According to band alignment (HSE06, as a correction to r²SCAN), the Ba2O6SrTe(01-12) surface (space group R-3) (remark: from the mean of two faces 0.8 eV apart; about 1.3 eV less on a face of like energy) has a valence-band discontinuity ΔEv seen by holes from cubic SiC (HSE06 hybrid functional) of -1.00 eV and a lowest carrier injection barrier from cubic-phase SiC calculated with HSE06 for the lowest-energy facet of -1.00 eV.

According to band alignment (HSE06, as a correction to r²SCAN), the (010) facet of MgNb2O6 (magnesium metaniobate) (space group Pbcn) (remark: about 0.7 eV less on a face of like energy) has a valence-band discontinuity ΔEv seen by holes from cubic SiC (HSE06 hybrid functional) of 1.94 eV.

According to band alignment (HSE06, as a correction to r²SCAN), the (001) facet of SrPO3F (strontium monofluorophosphate) (space group P21/c) (remark: about 0.5 eV less on a face of like energy) has a valence-band discontinuity ΔEv seen by holes from cubic SiC (HSE06 hybrid functional) of 1.79 eV and a lowest carrier injection barrier from cubic-phase SiC calculated with HSE06 for the lowest-energy facet of 1.79 eV.